DFT results

Formula  Space group  Method  Result
Ba3Zn2Sn3Pb  Cm  PBEsol  mean distance from Sn to its 3 nearest neighbours 2.783 Å; mean distance from Pb to its 3 nearest neighbours 2.775 Å
Ba2SnBi2  C2/m  r2SCAN  mean distance from Sn to its 3 nearest neighbours 2.985 Å
Sn2GeCl8  P2_1/c  r2SCAN+rVV10  mean distance from Sn to its 3 nearest neighbours 2.635 Å; mean distance from Ge to its 3 nearest neighbours 2.282 Å
Sr3Au2Sn2Pb2  Cm  PBEsol  mean distance from Sn to its 3 nearest neighbours 2.855 Å; mean distance from Pb to its 3 nearest neighbours 2.935 Å